r2SCAN-D4/SMD//B3LYP-D4 predicts that Si–Si bond scission in SiH₂(SiH₃)-SiH₃ (Si cluster model) by aqueous F⁻ in the presence of NH₄⁺ (3 further explicit waters, etchant at 1 mol/L, its parts already together, associative path) (remark: this method missed its lab check; the change with temperature is unreliable) has a log10 of the Eyring rate per bond in s⁻¹ (80 °C, 1 mol/L of preassociated etchant) of -4.4.
PBE0-D3(BJ)/SMD//B3LYP-D4 predicts that the Si-O bond-breaking step in wet etching of low-k OSG (modeled by the Si(CH₃)(OH)₂-OH cluster) by aqueous F⁻ (3 further explicit waters, etchant at 1 mol/L, associative path) (remark: this method missed its lab check; the change with temperature is unreliable) has a log10 of the Eyring rate per bond in s⁻¹ (80 °C, 1 mol/L of etchant) of -1.4.